Computed values

Q: What does HSE06 on r²SCAN geometries give for LiTaO3 [R3c] (LiNbO3-type structure, in uniaxial strain normal to (10-10), lateral lattice held) (remark: on a coarse k-mesh that may miss the band edges)?
A: The bandgap at the r2SCAN peak stress is 4.88 eV.